Computed values

- initially bare Si0.5Ge0.5(100), with buckled dimers (p(2×2)), after adsorbing 9.8 H per nm², reaction H(g) → H(surface), 1.23 nm² cell: rev-vdW-DF2//r2SCAN+rVV10 (remark: r2SCAN+rVV10 missed its lab check on metals; a rebuilt layer, which a real surface needn't reach; one random arrangement of the alloy) ΔEr averaged over coverage from 0 to this value -2.89 eV
- the reaction Mo((CH3)3CN)2Cl2* → Mo(CH3C(CH2)(CH3)N)((CH3)3CN)Cl2* + H* on Mo(110) precovered with 14.3 Zn per nm², 1.75 nm² cell: r2SCAN+rVV10//rev-vdW-DF2 (remark: the same calculation in rev-vdW-DF2 missed its lab check on clean surfaces' barriers; the clean surface was searched harder than the layer) difference in gas-referenced transition-state energy between the covered and clean surfaces (covered − clean) 5.15 eV
- transition state in the aqueous cleavage of the Si-H bond of Si-H on the dimer of a nine-atom cage cut from Si(100) and capped with H (a cluster model of silicon) by acid hydrolysis with H3O⁺, 3 further explicit waters, etchant at 1 mol/L, direct path with no adduct; at this point: Si-O forms, Si-H breaks and H transfer: ωB97M-V/SMD//B3LYP-D4 Wiberg bond order between the central Si and the leaving H 0.41, IAO atomic charge at the Si centre 0.47 e, IAO-derived partial atomic charge on the H being displaced -0.28 e, forming-bond Si–O Wiberg index 0.51
- bulk ZnTe (F-43m) in which 3.12% of the tellurium sites are occupied by chlorine (impurity density 5.6×10²⁰ cm⁻³), periodic dopant array, charge state q = 0, cell fixed to the undoped r2SCAN+rVV10 lattice, no SOC: HSE06 on r2SCAN geometries (remark: not checked against measurements; its carriers are neither clearly free nor bound; the conduction band edge is ill-defined) E(lowest split CBM level, doped) − E_CBM(undoped) -0.351 eV, spectral weight of the lowest level of the split conduction band edge 64 %, conduction band edge shift ΔEc on doping (second-lowest split level) 0.201 eV, spectral weight of the second-lowest CBM-derived level 32 %
- gas-phase dissociation Ir(iPr-amd)(C2H4)⁺ → Ir(iPr-amd)⁺ + C2H4, iPr-amd: N,N'-diisopropylacetamidinato: ωB97M-V//ωB97X-D3(BJ) (remark: not checked against measurements) E_diss at 0 K 2.28 eV
- α-cristobalite SiO2(101) with a single-silanol density of 4.9 nm⁻², reaction Y-O-H* + TiCl4 → Y-O-TiCl3* + HCl (next cycle's ligand exchange; following O-H* + YCp3 → O-Y(C5H5)2* + CpH and then O-Y(C5H5)2* + H2O → O-Y(C5H5)(OH)* + CpH and then O-Y(C5H5)(OH)* + H2O → O-Y(OH)2* + CpH; the grafted Y is bonded to three O and one OH of the surface), in-plane supercell area of 1.63 nm²: HSE06-D3(BJ)//r2SCAN+rVV10 (remark: a surface group had already gained or lost an atom, unlike in the equation; the starting fragment isn't quite the equation's) calculated thin-slab band gap including surface states before the reaction 6.60 eV, position of the slab's highest filled level on the vacuum scale prior to the reaction step -7.75 eV, vacuum-referenced LUMO level of the slab prior to the reaction -1.15 eV, calculated E_LUMO − E_HOMO of the thin slab in the TS configuration (surface states counted) 3.74 eV, calculated thin-slab Eg including surface states after reaction and desorption of any gaseous byproduct 5.11 eV, vacuum-referenced highest occupied level of the reacted slab once any volatile product has desorbed -8.44 eV
- clean Ir(111) surface, surface Ir atom (bonded to 9 Ir, and to Cl of the adsorbate; 0.1 Å above the adsorbate-free surface's top heavy atom; one of 3 alike) beside intact adsorbed GeCl4, adsorbed at an areal density of 0.98/nm²: PBEsol ΔSCF on r2SCAN+rVV10 geometries (remark: its lab check passed, but had no case like this; partly dissociated, with a bond stretched by over 18%; at best metastable, as a reacted form is lower) Ir 4f7/2 binding energy (referenced to the Fermi level, calibrated to one measured line) 60.64 eV, Ir 4f7/2 core-level shift with respect to the substrate line -0.17 eV
- zinc-blende ZnSe, In_Zn-V_Zn complex, in the q = -1 charge state: r2SCAN q_Bader(Se) for one atom 4.4 Å from the defect center -0.80 e, average Bader charge of 4 Zn atoms 5.2 Å from the defect center 0.79 e, q_Bader(Zn) for one atom 5.9 Å from the defect center 0.79 e
- hydroxylated α-Al2O3 substrate, (0001) face, bridging OH site density 15.3 nm⁻², reaction O-H* + VOCl3 → O-VOCl2* + HCl (first ligand exchange), A = 1.37 nm² per surface cell: RPBE//r2SCAN+rVV10 (remark: not checked against measurements) reaction energy from separated reactants to separated products 0.32 eV, energy of the separated products relative to the separated reactants, at the best site found 0.09 eV, reaction energy to the adsorbed product state, referenced to the separated reactants, before desorption 0.23 eV, E_des (product) 0.08 eV
- cubic GaSb [F-43m, No. 216], Sb recoil, struck atom bonded to 4 Ga, 144 atoms per cell, 0 K, momentum transfer along [-0.2 -1 -0.57], 29° off the direction to a bonded atom, Ga lying 2.3 Å downrange at a lateral offset of 1.3 Å: r2SCAN molecular dynamics (remark: not checked against measurements) threshold displacement energy for any permanent damage 13.7 eV, threshold displacement energy for Frenkel pair formation (not necessarily involving the struck atom) 13.7 eV
- amorphous 1:1:4 indium-gallium-zinc oxide, Ga atom (bonded to 4 O; 3.37 Å from the defect) at an O vacancy (charge +2; the missing O was bonded to 1 In, 1 Ga and 2 Zn; nearest metals Zn at 2.1 Å, Zn at 2.3 Å, Ga at 2.3 Å, In at 2.6 Å and Ga at 2.9 Å): LAK on r2SCAN geometries (remark: such values missed their lab check; a learned potential made the glass) ⁷¹Ga NMR quadrupolar coupling parameter C_Q 14.1 MHz
- splitting of surface-bound SiH4 into adsorbed SiH3 and one hydrogen adatom on the silicon-terminated (111) face of CoSi2 precovered with 9.9 chlorine atoms per square nanometer, in-plane cell area 1.12 nm²: optB88-vdW//rev-vdW-DF2 (remark: the same calculation in rev-vdW-DF2 missed its lab check on clean surfaces' barriers; the layer has a lower arrangement that the search missed; the surface itself rearranges; the layer rearranges into a higher form than its reference, and a lower one may exist; may include a further rebuilding of the surface) ETS − E(gas-phase reactant) 0.94 eV
- bare Cu(100) surface, ordered monolayer of the phosphonic acid C6H6F9O3P (R-PO(OH)2 → RPO3H* + ½ H2, R = 1H,1H,2H,2H-perfluorohexyl), surface density 3.16 molecules per nm², 1 in each cell: rev-vdW-DF2 (remark: this kind of calculation missed its lab check) d_SAM (top uncoated-surface atom to top adsorbate atom, excl. H) 9.6 Å
- low-density a-InGaZnO4 model with ρ = 5.24 g·cm⁻³, hydroxyl's H at interstitial H (charge -1; with two electrons trapped on metals): LAK on r2SCAN geometries (remark: such values missed their lab check, which had only other elements; a learned potential made the glass; some sites may ionize in a larger cell; some sites aren't minima in HSE06; most sites include a lasting rearrangement of the glass; most sites are probably less stable than at charge +1) mean magnitude of the ²H quadrupolar coupling constant C_Q over the 7 sites whose O is bonded to 1 In and 1 Zn 0.290 MHz, mean magnitude of the ²H quadrupolar coupling constant C_Q over the 4 sites whose O is bonded to 1 In and 2 Zn 0.275 MHz
- amorphous 1:3:2 indium-gallium-zinc oxide, O atom (bonded to 1 In, 2 Ga and 1 Zn at 1.93 to 2.16 Å), sample 6, generated by quenching, no defect introduced: r2SCAN with semicore states (remark: such values missed their lab check; a learned potential made the glass) ¹⁷O C_Q -2.49 MHz
- surface reaction NH3(ads) → NH2(ads) + H(ads) on ScSi(010) with mixed Sc/Si termination (c < a < b): RPBE//rev-vdW-DF2 activation barrier relative to the adsorbed reactant 1.13 eV, ETS − E(gas-phase reactant) 0.49 eV
- clean Al(111) surface, Cl atom (bonded to Al of the surface; one of 2 alike) of intact adsorbed Si2Cl6, adsorbed at an areal density of 0.91/nm²: RPBE ΔSCF on r2SCAN+rVV10 geometries (remark: its lab check passed, but had no case like this; partly dissociated, with a bond stretched by over 18%; at best metastable, as a reacted form is lower) Cl 2p3/2 binding energy (referenced to the Fermi level, calibrated to one measured line) 198.72 eV
- amorphous In-Ga-Zn oxide (In:Ga:Zn = 1:4:1), O atom (bonded to 1 In, 2 Ga and 1 Zn; 2.39 Å from the defect) at an O vacancy holding two H (charge +2; as one H on metal and a hydroxyl; the missing O was bonded to 1 In, 1 Ga and 1 Zn; nearest metals Ga at 2.1 Å, Zn at 2.2 Å, In at 2.7 Å, Ga at 2.8 Å and Zn at 3.1 Å): r2SCAN (remark: such values missed their lab check; a learned potential made the glass) ¹⁷O C_Q 1.52 MHz, EFG tensor asymmetry 0.68
- N dopant at the O site of amorphous In-Zn-O with cation ratio In:Zn = 5:1, averaged across sites: HSE06 (remark: a learned potential made the glass; not checked against measurements, and a related check on crystals missed; a single hole may be bound too weakly) correlation energy U including structural relaxation -0.11 eV
- monoclinic HfO2, Sn_Hf-O_i complex, charge -1, spin 1/2, about C1 symmetry, nucleus: O with 3 Hf at 2.04 to 2.14 Å, 2.5 Å from the atom with the most spin: HSE06 (remark: this charge is never the stable one) l = 1 component of the spin population in the atom's PAW sphere 0.030 electrons
- amorphous In-Ga oxide (In:Ga = 3:1), mean spectrum of 64 random O atoms, defect-free, 1 eV broadening, energy scale calibrated to ZnO's measured peak: r2SCAN with half a core hole (remark: not checked against measurements; a learned potential made the glass) cross section at the 1st of 2 maxima in the O K-edge NEXAFS spectrum 0.98 Mb, cross section at the 2nd of 2 maxima in the O K-edge NEXAFS 0.86 Mb
- wurtzite AlN [P63mc, No. 186], point defect K_Al, μ_tot(q = +1) = 1 μB, μ_tot(q = 0) = 0 μB: HSE06 (remark: the spin is unsure; may be a broken-symmetry spin state) E(1+/0) - E_VBM 1.16 eV, E_CBM - E(1+/0) 4.44 eV
- hexagonal GaN, Be_Ga-Be_i complex, charge +1, Cs symmetry, local vibrational mode: the 2nd highest of 10: RPBE at r2SCAN's lattice wave number within the harmonic approximation 812 cm^-1
- a single Al adatom on monolayer h-BN under 1.5% of biaxial tension: HSE06+D3(BJ)//r2SCAN+rVV10 (remark: the same calculation in r2SCAN+rVV10 missed its lab check on metal adatoms) Eb of the adatom relative to the free atom (negative = bound) -0.425 eV
- amorphous InGaO_x (In/Ga = 1/1), H atom (neighbours Ga at 1.76 Å (which has 4 O), In at 1.86 Å (5 O); nearest O at 2.38 and 2.53 Å) at interstitial H (charge -1; as H on metal; nearest metals Ga at 1.8 Å, In at 1.9 Å, In at 3.0 Å, In at 3.6 Å and In at 3.7 Å): r2SCAN (remark: such values missed their lab check, which had only other elements; a learned potential made the glass; usually not the lowest form at this charge; includes a lasting rearrangement of the glass) ²H QCC (C_Q) 0.081 MHz, EFG tensor asymmetry 0.05
- gas-phase reaction Rh(OAc)3 + H2 → RhH(OAc)2 + AcOH: transition-state theory on r2SCAN-D4//PBE0-D3(BJ) (remark: not checked against measurements; oxidative addition wasn't searched) log10 of the effective first-order rate constant in s⁻¹ for 100 Pa of coreactant at 200 °C -2.3, log10 of the effective first-order rate constant in s⁻¹ for 100 Pa of coreactant at 300 °C -0.9, log10 of the effective first-order rate constant in s⁻¹ for 100 Pa of coreactant at 400 °C 0.0
- interstitial O near the interface of Al2O3 on GaN(0001), 5.9 Å into the GaN from interface 1, the Ga face, (0001), of GaN against Al2O3, bonded to 4 Ga at charge +2, bonded to 3 Ga + 1 N at charge 0, Fermi level at the VBM of GaN, against O2 molecules: HSE06 (remark: one site in one model; includes a wider rearrangement of the stack; the defect moves or rebonds away from this site; not checked against measurements) formation energy (q = +2) -1.21 eV, formation energy (q = +1) 0.30 eV
- non-defective Hf-O bond near the HfO2-on-GaN(0001) interface, 1.4 Å into the amorphous HfO2 from interface 1, the Ga face, (0001), of GaN against HfO2, total charge 0, reaction: among the atoms of Hf-O + H2, a step that breaks H-H and forms O-H, Hf-H and Hf-H: r2SCAN+rVV10 (remark: one path at one site in one model; not checked against measurements) ΔE_rxn -0.03 eV
- cubic Al3Sc [Pm-3m, No. 221], Cu3Au-type structure, (100) biaxial tension, in-plane strains equal, out-of-plane direction relaxed: r2SCAN (remark: past the first instability in r2SCAN) through-thickness strain at 10% equibiaxial strain -5.7 %, through-thickness strain at 10.5% equibiaxial strain -6.3 %, through-thickness strain at 11% equibiaxial strain -9.3 %, through-thickness strain at 12% equibiaxial strain -12.0 %
- CH2 on Al-terminated NiAl(100): rev-vdW-DF2 (remark: this method missed its lab check) ΔEf [CH4(g)/H2(g) reference] 0.07 eV
- amorphous GaZnO_x (Ga/Zn = 1/1), Ga atom (bonded to 5 O at 1.88 to 2.18 Å), sample 6, generated by quenching, no defect introduced: LAK on r2SCAN geometries (remark: such values missed their lab check; a learned potential made the glass) ⁷¹Ga NMR quadrupolar coupling parameter C_Q -16.7 MHz
- tetragonal RuO2 [P42/mnm, No. 136], (001) cleavage, rutile phase, mixed Ru/O termination on both faces, cut through a 1.55 Å interlayer gap: PBEsol on rescaled r2SCAN geometries (remark: not checked against measurements) relaxed W_sep (1×1 cell, total for the two surfaces) 3.92 J m-2